First-principles data

[r2SCAN+rVV10] rhombohedral AsSiTe₃(0001) surface (No. 148), terminated by 3 Te, with Si beneath, from the bulk band edges: electron affinity = 4.0 eV
[HSE06] Mg2CdO3 (P-3m1), (10-11) surface, ending in half a plane of Cd over O, from the bulk band edges: electron affinity = 2.0 eV
[r²SCAN] CuZn3O(PO4)2 (C2/m), (11-1) surface, ending in O over O (out of ZnO), Zn (out of ZnO) and P, from the bulk band edges: electron affinity = 5.5 eV
[r²SCAN] rock-salt BaO(210) surface (No. 225), BaO-terminated, with BaO beneath, from the bulk band edges: electron affinity = 0.8 eV; vs expt.: BaO (Fm-3m): electron affinity = 1.3 eV